Q: What does DFT (r2SCAN) give for LaIrSn in Pnma?
A: The magnitude of e²qQ/h at the Ir site is 605 MHz and the highest NQR transition frequency for Ir is 304 MHz.

Q: What does DFT (r2SCAN) give for Ga4PdIr2Ba in R-3m?
A: The magnitude of e²qQ/h at the Ir site is 39.9 MHz and the highest NQR transition frequency for Ir is 20.0 MHz.

Task: estimate the DFT (r2SCAN) result for ZnAu2Hf in P63/mmc.
Answer: magnitude of e²qQ/h at the Au site 16.9 MHz and highest NQR transition frequency for Au 8.44 MHz

Task: estimate the DFT (r2SCAN) result for Y4ZnAl in P4/mmm.
Answer: magnitude of e²qQ/h at the Al site 4.55 MHz and highest NQR transition frequency for Al 1.37 MHz

Task: estimate the DFT (r2SCAN) result for GaAuZr2 in P4/mmm.
Answer: magnitude of e²qQ/h at the Au site 181 MHz and highest NQR transition frequency for Au 90.6 MHz

Q: What does r2SCAN+rVV10 give for AlAu2BaSe4 in I222?
A: The magnitude of e²qQ/h at the Au site is 289 MHz and the highest NQR transition frequency for Au is 145 MHz.

Q: What does DFT (r2SCAN) give for Ir4Cr3V in I4/mmm?
A: The magnitude of e²qQ/h at the Ir site is 201 MHz and the highest NQR transition frequency for Ir is 101 MHz.

Task: estimate the r2SCAN+U+rVV10 result for MnOF2 in P-1.
Answer: magnitude of e²qQ/h at the O site 8.86 MHz and highest NQR transition frequency for O 2.66 MHz